Calculated properties

[DFT-HSE06] wurtzite aluminium nitride, nearest-neighbor Ca_Al–Vac_N pair, charge -1, spin 1/2, about C1 symmetry, nucleus: Al with 3 N at 1.88 to 1.92 Å, with the most spin (remark: the isotropic part lacks core polarization): isotropic ²⁷Al HFCC = 378 MHz, axial part b of the aluminum-27 hyperfine interaction (A∥ = A_iso + 2b) = 26.6 MHz
[DD-PBE0 on HSE06 geometries] α-aluminium oxide, nearest-neighbor C_Al–La_Al pair, charge -2, spin 1/2, about C1 symmetry, nucleus: Al with 3 O at 1.80 to 1.88 Å and 1 C at 2.11 Å, 2.11 Å from the atom with the most spin (remark: the isotropic part lacks core polarization): isotropic ²⁷Al HFCC = 25.4 MHz, axial part b of the aluminum-27 hyperfine interaction (A∥ = A_iso + 2b) = 3.84 MHz